Simulation summary

pristine p(2×2)-reconstructed Si(100) with buckled dimers, C atom (bonded to 3 H and C; one of 9 alike) of intact adsorbed Ta(NtBu)(NEt2)3, coverage = 0.42/nm2 / r2SCAN+rVV10 (remark: at best metastable, as a reacted form is lower) / bond length C-H: 1.09 Å / bond length C-C: 1.52 Å / height above the adsorbate-free surface's top heavy atom: 4.1 Å
hydroxylated (0001) surface of wurtzite ZnO with 5.6 bridging OH groups per nm², C atom (bonded to 3 H and C; C-C 1.53 Å) of intact adsorbed acetylacetone (enol), coverage = 0.92/nm2 / r2SCAN+rVV10 (remark: the slab has an unscreened polarization field; at best metastable, as a reacted form is lower; a bond of the surface opens) / bond length C-H: 1.09 Å / height above the adsorbate-free surface's top heavy atom: 2.7 Å
clean anatase TiO2(101) surface, C atom (bonded to 3 H and S) of intact adsorbed MeSH, coverage = 0.86/nm2 / r2SCAN+rVV10 / bond length C-H: 1.09 Å / bond length C-S: 1.81 Å / height above the adsorbate-free surface's top heavy atom: 2.3 Å
bare Al(111), C atom (in C2H4; bonded to 2 H and C, and to Al of the surface; one of 2 alike) of the adsorbed product of the step Et* → CH2=CH2* + H* (earlier: Et is adsorbed alone), coverage 0.91 per nm² / r2SCAN+rVV10 (remark: the product may have lower forms) / bond length C-H: 1.09 Å / bond length C-C: 1.53 Å / bond length C-Al (to the surface): 2.03 Å / height above the adsorbate-free surface's top heavy atom: 2.3 Å
(0001)-oriented hexagonal La2O3 with a hydroxylated surface carrying 10.0 OH sites per nm², C atom (in CHO2; bonded to H and 2 O) of reacted HCOOH (split into CHO2 (on La) and H (on O)), coverage = 0.83/nm2 / r2SCAN+rVV10 (remark: one of several forms of this termination; the surface is metastable, as it has a lower form; other products may be lower) / bond length C-H: 1.11 Å / shortest bond length C-O: 1.24 Å / longest bond length C-O: 1.28 Å / height above the adsorbate-free surface's top heavy atom: 1.8 Å
Ru(0001) surface with a 1/4 ML p(2×2) oxygen adlayer in hcp hollow sites, C atom (bonded to 3 H and C; one of 2 alike) of intact adsorbed HNEt2, coverage = 0.99/nm2 / r2SCAN+rVV10 / bond length C-H: 1.09 Å / bond length C-C: 1.51 Å / height above the adsorbate-free surface's top heavy atom: 2.4 Å
β-Ga2O3 (010) surface without adsorbates, C atom (bonded to H and 2 C) of intact adsorbed hexafluoroacetylacetone (enol), coverage = 0.73/nm2 / r2SCAN+rVV10 (remark: the surface is metastable, as it has a lower form; at best metastable, as a reacted form is lower; a bond of the surface opens) / bond length C-H: 1.08 Å / shortest bond length C-C: 1.33 Å / longest bond length C-C: 1.51 Å / height above the adsorbate-free surface's top heavy atom: 2.3 Å
bare Mo(110), C atom (bonded to H and 2 C, and to 3 Mo of the surface) of intact adsorbed RuCp2, coverage 0.89 per nm² / r2SCAN+rVV10 (remark: partly dissociated, with a bond stretched by over 18%) / bond length C-H: 1.09 Å / shortest bond length C-C: 1.47 Å / longest bond length C-C: 1.52 Å / shortest bond length C-Mo (to the surface): 2.49 Å / longest bond length C-Mo (to the surface): 2.66 Å / height above the adsorbate-free surface's top heavy atom: 2.0 Å
hydroxylated α-Al2O3(0001), with 15.3 bridging OH per nm², C atom (in a molecule with no bond to the surface; bonded to 3 H and C; one of 3 alike) of intact adsorbed dicobalt hexacarbonyl tert-butylacetylene, coverage 0.73 per nm² / r2SCAN+rVV10 / bond length C-H: 1.09 Å / bond length C-C: 1.54 Å / height above the adsorbate-free surface's top heavy atom: 3.4 Å
fluorinated monoclinic HfO2(-111) surface (18.3 F/nm²), C atom (bonded to 3 H and C; 1.9 Å above the adsorbate-free surface's top heavy atom) of intact adsorbed ZnEt2, coverage = 0.76/nm2 / r2SCAN+rVV10 (remark: the surface is metastable, as it has a lower form; a bond of the surface opens) / bond length C-H: 1.09 Å / bond length C-C: 1.53 Å
clean (010) face of orthorhombic NiSi (Pnma, shortest axis b), C atom (bonded to H, 2 C and Co; one of 5 alike) of intact adsorbed CoCp2, coverage = 0.89/nm2 / r2SCAN+rVV10 (remark: the thin slab distorts; the surface is metastable, as it has a lower form; partly dissociated, with a bond stretched by over 18%; a bond of the surface opens) / bond length C-H: 1.08 Å / shortest bond length C-C: 1.41 Å / longest bond length C-C: 1.42 Å / bond length C-Co: 2.13 Å / height above the adsorbate-free surface's top heavy atom: 3.9 Å
GaN(10-10), with one OH on each top Ga and one H on each top N, C atom (in C3H9Si; bonded to 3 H and Si; one of 3 alike) of reacted SiMe3Cl (split into C3H10OSi (with OH from the slab, with no bond to the surface) and Cl (on Ga)), coverage 1.01 per nm² / r2SCAN+rVV10 (remark: other products may be lower) / bond length C-H: 1.09 Å / bond length C-Si: 1.86 Å / height above the adsorbate-free surface's top heavy atom: 2.8 Å
clean TiN(100), C atom (in CH3; bonded to 3 H, and to Ti of the surface) of the adsorbed product of the step AlMe2Cl → AlMeCl* + Me*, coverage = 0.86/nm2 / r2SCAN+rVV10 (remark: the program warned about the relaxation's electronic state; the product may have lower forms) / bond length C-H: 1.10 Å / bond length C-Ti (to the surface): 2.14 Å / height above the adsorbate-free surface's top heavy atom: 2.3 Å
α-cristobalite SiO2(101) slab terminated by 2.4 Me3SiO and 2.4 OH groups per nm² of surface, C atom (in a molecule with no bond to the surface; bonded to 3 H and O; one of 3 alike) of intact adsorbed SiPh(OMe)3, coverage = 0.61/nm2 / r2SCAN+rVV10 (remark: one of several forms of this termination) / bond length C-H: 1.09 Å / bond length C-O: 1.44 Å / height above the adsorbate-free surface's top heavy atom: -1.2 Å
bare 4H-SiC(11-20), C atom (in C4H12NSi; bonded to 3 H and N; one of 2 alike) of reacted SiMe3(NMe2) (split into C4H12NSi (on C and Si) and CH3 (on Si)), coverage 0.93 per nm² / r2SCAN+rVV10 (remark: other products may be lower) / bond length C-H: 1.09 Å / bond length C-N: 1.50 Å / height above the adsorbate-free surface's top heavy atom: 2.2 Å
clean (111) surface of silver, C atom (in CH3; bonded to 3 H, and to Ag of the surface) of the adsorbed product of the step AlMe3 → AlMe2* + Me*, coverage = 0.87/nm2 / r2SCAN+rVV10 (remark: the product may have lower forms) / bond length C-H: 1.09 Å / bond length C-Ag (to the surface): 2.18 Å / height above the adsorbate-free surface's top heavy atom: 2.3 Å